Calculated properties

## bare Cu(100) substrate, ordered monolayer of the thiol C4H10S (R-SH → RS* + ½ H2, R = butyl), packing density 5.26 molecules/nm², 2 per supercell
rev-vdW-DF2 results
remark: not checked against measurements
work function of the uncoated surface: 4.82 eV